DFT results

[PBEsol+DMFT] Al1 Cu3 S4 in No. 121, +1.5% uniaxial strain along [001]: calculated band gap = 0.0 eV
[TM] HfTiMoAg in P4mm: density of states within about 0.2 eV of the Fermi level = 0.817 states/eV per atom, mean Fermi velocity = 3.700 10⁵ m/s
[r2SCAN meta-GGA] Li3 Na3 Po2 Te1 in No. 44, +0.75% uniaxial strain along [001]: static dielectric constant = 9
[mBEEF] Cu4 Er1 In1 in No. 216: net magnetic moment = 0.5 μB per atom
[r2SCAN+SOC] Cs2PtF4Cl2 in I4/mmm: hole mass (harmonic mean over directions) = 3.235 m_e
[MACE-MPA-0 (machine-learned potential)] Al3 Pt4 Ti1 in No. 139 (remark: without LO-TO splitting): highest zone-center phonon frequency = 332 cm⁻¹
[r2SCAN meta-GGA] Mg2 N4 Ta1 V1 in No. 10: calculated band gap = 0.0 eV
[HSE06 hybrid DFT] PtAuAg2 in R3m: volume = 17 Å³ per atom